CrFeB₂ (space group I4₁md), +1% strain applied along the [110] axis
functional: DFT (PBE)
mean lateral strain ε_lat: -0.187 %

Ga3AlN4 (space group P3m1), -1.5% uniaxial strain along [0001]
functional: DFT (PBE)
mean lateral strain ε_lat: 0.290 %